Computed values

Q: What does MACE-MPA-0 (machine-learned potential) give for wurtzite aluminium antimonide (+2.4% (11$\bar{2}$0) biaxial strain, out-of-plane dimension fixed)?
A: The ΔE vs. the undeformed cell is 11.98 meV/atom and the mean in-plane normal stress in the tension-positive convention is 2.526 GPa.

Q: What does r²SCAN give for CuAu-type copper indium disulfide (ε = +2% along [100], all other strain components zero)?
A: The ΔE vs. the undeformed cell is 3.219 meV/atom and the uniaxial stress σ (positive in tension) is 2.394 GPa.

Q: What does GGA-PBE give for Sr$_2$CaO$_3$ in P$\bar{3}$m1 (+2.4% (0001) biaxial strain)?
A: The ΔE vs. the undeformed cell is 10.32 meV/atom and the mean in-plane normal stress in the tension-positive convention is 4.196 GPa.

Task: estimate the GGA-PBEsol result for an ultrathin sheet of InGaSSe (strained +1.5% along both in-plane axes).
Answer: ΔE vs. the undeformed cell 3.527 meV/atom and average in-plane stress σ$_{2D}$ (+ tensile, − compressive) 1.142 N/m

Q: What does GGA-PBE give for ScAlIn$_2$O$_6$ in R3 (-3% [0001] uniaxial strain)?
A: The ΔE vs. the undeformed cell is 6.356 meV/atom and the uniaxial stress σ (positive in tension) is -5.790 GPa.

Task: estimate the GFN1-xTB (tight binding) result for an ultrathin sheet of WMoS$_4$ (strained +1.5% along both in-plane axes).
Answer: ΔE vs. the undeformed cell 5.089 meV/atom and average in-plane stress σ$_{2D}$ (+ tensile, − compressive) 1.740 N/m

Task: estimate the SevenNet-0+D3(BJ) (machine-learned potential) result for Sc5AlN6 in C2/m (+1% uniaxial strain along [100]).
Answer: ΔE vs. the undeformed cell 1.028 meV/atom and uniaxial stress σ (positive in tension) 3.080 GPa

Task: estimate the GGA-PBEsol result for PbSnTe$_2$ in Pmma (-0.5% (001) biaxial strain).
Answer: ΔE vs. the undeformed cell 0.311 meV/atom and mean in-plane normal stress in the tension-positive convention -0.299 GPa

Task: estimate the PBEsol+D3(BJ) result for zinc blende indium monoarsenide (+1.2% (111) biaxial strain).
Answer: ΔE vs. the undeformed cell 2.841 meV/atom and mean in-plane normal stress in the tension-positive convention 1.368 GPa

Task: estimate the r²SCAN result for SnSiO$_4$ in Cmmm (-1.6% [100] uniaxial strain).
Answer: ΔE vs. the undeformed cell 3.706 meV/atom and uniaxial stress σ (positive in tension) -7.228 GPa

Q: What does GGA-PBE give for Ga$_4$P$_3$Sb in Amm2 (+0.5% [100] uniaxial strain)?
A: The ΔE vs. the undeformed cell is 0.167 meV/atom and the uniaxial stress σ (positive in tension) is 0.542 GPa.

Q: What does MACE-MPA-0+D3(BJ) (machine-learned potential) give for B3P2As in I-4m2 (+1% uniaxial strain along [100])?
A: The ΔE vs. the undeformed cell is 0.920 meV/atom and the uniaxial stress σ (positive in tension) is 2.426 GPa.

Q: What does GFN1-xTB (tight binding) give for W$_7$Mo in P$\bar{4}$m2 (-0.8% [001] uniaxial strain)?
A: The ΔE vs. the undeformed cell is 1.928 meV/atom and the uniaxial stress σ (positive in tension) is -4.412 GPa.

Q: What does GFN1-xTB (tight binding) give for In2GaAl3P6 in Cm (-2% uniaxial strain along [010])?
A: The ΔE vs. the undeformed cell is 2.691 meV/atom and the uniaxial stress σ (positive in tension) is -1.885 GPa.

Task: estimate the MS2 result for LiBaF$_3$ (barium lithium fluoride) in Pm$\bar{3}$m (sheared by +1.5% between the [110] and [001] axes).
Answer: ΔE vs. the undeformed cell -0.267 meV/atom and shear stress 0.775 GPa

Q: What does MACE-MPA-0 (machine-learned potential) give for W2MoSi6 in C222 (+1.5% shear strain between [001] and [010])?
A: The ΔE vs. the undeformed cell is 1.798 meV/atom and the shear stress is 2.843 GPa.

Q: What does SevenNet-0+D3(BJ) (machine-learned potential) give for SiO$_2$ (silicon(IV) oxide) in P6$_3$22 (+2.4% (0001) biaxial strain)?
A: The ΔE vs. the undeformed cell is 3.392 meV/atom and the mean in-plane normal stress in the tension-positive convention is 1.333 GPa.

Task: estimate the PET-OMat-S (machine-learned potential) result for ordered Al0.5In0.5GaS3 in R3 (+5.4% shear deformation between [0001] and [1-100]).
Answer: ΔE vs. the undeformed cell 2.315 meV/atom and shear stress 0.678 GPa

Q: What does GFN1-xTB (tight binding) give for rock salt titanium(IV) carbide (-1% [001] uniaxial strain)?
A: The ΔE vs. the undeformed cell is 1.109 meV/atom and the uniaxial stress σ (positive in tension) is -3.776 GPa.

Task: estimate the r2SCAN+D3(BJ) result for WMo3S8 in Imm2 (-3% uniaxial strain along [001]).
Answer: ΔE vs. the undeformed cell 11.94 meV/atom and uniaxial stress σ (positive in tension) -7.181 GPa

Q: What does PET-OMat-S (machine-learned potential) give for Ru$_5$Si$_3$ in Pbam (+1.6% (001) biaxial strain, out-of-plane dimension fixed)?
A: The ΔE vs. the undeformed cell is 9.997 meV/atom and the mean in-plane normal stress in the tension-positive convention is 7.219 GPa.

Q: What does PET-OMat-S (machine-learned potential) give for rock-salt NaBr in Fm-3m (+4.5% biaxial strain in the (001) plane)?
A: The ΔE vs. the undeformed cell is 11.91 meV/atom and the mean in-plane normal stress in the tension-positive convention is 1.366 GPa.

Task: estimate the MACE-MPA-0 (machine-learned potential) result for PtNi3Si4 in P21 (+3% uniaxial strain along [001]).
Answer: ΔE vs. the undeformed cell 2.475 meV/atom and uniaxial stress σ (positive in tension) 2.076 GPa

Q: What does r2SCAN+D4 give for Sb$_2$Te$_3$ (diantimony tritelluride) in R$\bar{3}$m (-1% (0001) biaxial strain)?
A: The ΔE vs. the undeformed cell is 1.644 meV/atom and the mean in-plane normal stress in the tension-positive convention is -0.784 GPa.

Q: What does GGA-PBEsol give for SnGeTe$_2$ in P4/mmm (-1% (100) biaxial strain)?
A: The ΔE vs. the undeformed cell is 1.571 meV/atom and the mean in-plane normal stress in the tension-positive convention is -0.930 GPa.

Q: What does WC give for AgO in P21/c (+0.8% biaxial strain in the (001) plane) (remark: doubtful)?
A: The ΔE vs. the undeformed cell is 0.478 meV/atom and the mean in-plane normal stress in the tension-positive convention is 0.686 GPa.

Task: estimate the MACE-MPA-0 (machine-learned potential) result for ZrTi3O8 in P2 (+0.8% uniaxial strain along [001]).
Answer: ΔE vs. the undeformed cell 0.503 meV/atom and uniaxial stress σ (positive in tension) 1.800 GPa

Task: estimate the PET-OMAD-S (machine-learned potential) result for CuInW$_2$O$_8$ in C2/c (-0.5% (001) biaxial strain).
Answer: ΔE vs. the undeformed cell 0.320 meV/atom and mean in-plane normal stress in the tension-positive convention -0.865 GPa

Task: estimate the GGA-PBE result for InTe (indium(II) telluride) in I4/mcm (+3% (001) biaxial strain).
Answer: ΔE vs. the undeformed cell 6.170 meV/atom and mean in-plane normal stress in the tension-positive convention 0.978 GPa

Q: What does CHGNet 0.3.0 (machine-learned potential) give for Cd$_5$Se$_2$Te$_3$ in I$\bar{4}$m2 (sheared by +2.4% between the [110] and [001] axes)?
A: The ΔE vs. the undeformed cell is 0.211 meV/atom and the shear stress is 0.082 GPa.

Task: estimate the SevenNet-l3i5 (machine-learned potential) result for GeSi3O8 in C2/m (+1.5% biaxial strain in the (100) plane).
Answer: ΔE vs. the undeformed cell 6.023 meV/atom and mean in-plane normal stress in the tension-positive convention 7.648 GPa

Task: estimate the GGA-PBE result for Ba$_2$SnTiO$_6$ in P4/mmm (+4.5% (001) biaxial strain).
Answer: ΔE vs. the undeformed cell 43.68 meV/atom and mean in-plane normal stress in the tension-positive convention 10.46 GPa